substitutional C on an O site near the amorphous HfO2/amorphous In3GaZn2O8 interface, 0.5 Å from interface 1 on the amorphous In3GaZn2O8 side / HISS (remark: one site in one model; one charge is only metastable; the glass itself may hold the carrier; includes a wider rearrangement of the stack; the same calculation in HSE06 missed its lab check) / transition level above valence band of amorphous In3GaZn2O8 (+2/+1): 3.89 eV / transition level above valence band of amorphous In3GaZn2O8 (+2/-2): 3.52 eV / transition level above valence band of amorphous In3GaZn2O8 (+1/0): 3.34 eV / transition level above valence band of amorphous In3GaZn2O8 (0/-1): 3.32 eV